Calculated properties

Calculations on Zr3AlC (space group Pm-3m) with r²SCAN+rVV10 yield a mean atomic volume of 18.3 Å3/atom.
With PBEsol, we obtain for In2GeSe (space group I-42d) a formation energy from the elements of -0.19 eV per atom.
Calculations on LuAlO3 perovskite with r²SCAN+U ΔSCF, scaled to measurement yield an est. first 4f-to-5d transition energy of Ce(III) in absorption of 4.16 eV.
Calculations on LiCaAs (space group Pnma) with r²SCAN+rVV10 yield a formation energy from the elements of -1.24 eV per atom.
With PBEsol, we obtain for the (110) surface of Ca3TlN (space group Pm-3m) a surface formation energy of 0.87 J/m^2.
Calculations on CsCl-type IrAl with RPA on RPBE's orbitals, for r²SCAN's lowest face yield a RPA surface energy of 2.19 J/m^2.
Calculations on Cs2BeF4 (space group Pnma) with HSE06 yield a calculated smallest direct band-gap energy Eg,dir of 9.35 eV and a calculated band gap with SOC of 9.24 eV.
With r²SCAN, we obtain for interstitial He in Ti6GaC (space group R-3) an Eb of one added He atom of -2.55 eV, a volume change on inserting one He atom of 5.8 Å3 and a net spin moment change of the simulation cell after inserting one helium atom of -5.79 Bohr magnetons.
Calculations on HgCd3O4 (space group Pmn21) with HSEsol yield a total magnetic moment per atom of 0.00 μB/atom.
Measurements on Co2Si (Co2Si type, orthorhombic, Pnma) find a formation enthalpy of -27.6 kcal/mol. With r²SCAN, we obtain for Co2Si (space group P-62m) a formation energy from the elements of -0.25 eV per atom.
Calculations on the (210) surface of Mg3HgSe4 (space group P-43m) with r²SCAN+rVV10 yield a surface formation energy of 0.75 J/m^2.
Calculations on Ag4P2S7 (space group C2/c) with HSE06 yield a calculated band gap of 2.89 eV.
With r²SCAN+rVV10, we obtain for In4GeSb2Te (space group I-42m) a ρ of 5.59 g/cm3, an E_hull (compound itself excluded from the hull) of 6 meV per atom and a cohesive energy Ec of 3.03 eV per atom.
Calculations on Ba2SrSeO6 (space group Fm-3m) with HSE06 yield a calculated smallest direct band-gap energy Eg,dir of 4.57 eV and a calculated band gap with SOC of 4.56 eV.
With r²SCAN, we obtain for Tb3Ir3Ga8 (space group Immm) a K0 of 111 GPa.
Calculations on the (110) surface of CdAs2 (space group P21/c) with r²SCAN+rVV10 yield a surface formation energy of 0.46 J/m^2.
With r²SCAN+rVV10, we obtain for BaBiO(BO3) (space group Pnma) a ρ of 6.63 g/cm3, an E_hull (compound itself excluded from the hull) of -14 meV per atom and a cohesive energy Ec of 5.66 eV per atom.
Calculations on LiZn2Ga (space group Pmmn) with r²SCAN yield a mean atomic volume of 14.5 Å3/atom.
With HSE06, as a correction to r²SCAN+rVV10, we obtain for the (010) surface of wurtz-stannite Li2CdGeS4 a HSE06 ionization potential of the most stable surface of 6.68 eV and a HSE06 electron affinity of 3.05 eV.
With r²SCAN, we obtain for Pd4Pt4Bi (space group I4/mmm) a mean atomic volume of 16.0 Å3/atom.
Calculations on the (121) surface of ScHf4TaGe4 (space group P4/m) with PBEsol yield a surface formation energy of 1.84 J/m^2.
With r²SCAN+rVV10, we obtain for the (-111) surface of Hg7In32TcSe24 (space group P1) a surface formation energy of 0.41 J/m^2.
With HSE06, we obtain for Cd3BeS4 (space group Pmn21) a calculated band gap of 2.79 eV.
Calculations on interstitial N (N_i) in NbAsTe (space group Immm) with r²SCAN yield an Eb of one added N atom of -0.95 eV, a volume change on inserting one N atom of 14.3 Å3 and a net spin moment change of the simulation cell after inserting one nitrogen atom of 0.00 Bohr magnetons.
With r²SCAN+U, we obtain for Li4Mo3O8 (space group C2) a formation energy of a surface O vacancy of 4.28 eV.
Calculations on TiGeTe4 (space group P2/m) with r²SCAN+D4 yield a mean atomic volume of 28.6 Å3/atom.
With r²SCAN, against HSE06's band edges, we obtain for an O monovacancy (V_O) in huntite-type YAl3(BO3)4 a donor ionization energy of 3.35 eV and a deepest defect level measured from the nearest band edge of 3.35 eV.
With r²SCANh, we obtain for ThOTe (space group P4/nmm) a total magnetic moment per atom of 0.00 μB/atom.
With HSE06, we obtain for LiTbSe2 (space group R-3m) (remark: 4f levels left out) a calculated band gap of 2.30 eV.
With r²SCAN+rVV10, we obtain for Cs4HfSe4 (space group I-42m) a mean atomic volume of 41.7 Å3/atom.
With r²SCAN+rVV10, we obtain for Y4C2I5 (space group C2/m) a G of 21 GPa and an elastic modulus (E) of 54 GPa.
With r²SCAN, we obtain for ScMnGe (space group P-62m) a mean atomic volume of 17.3 Å3/atom.